GGA-PBEsol gives Ag2AuCu5 (No. 38) a ΔHf of 0.04 eV per atom.

r²SCAN predicts that La2ScAlO6 (No. 148) has a ΔHf of -3.77 eV per atom.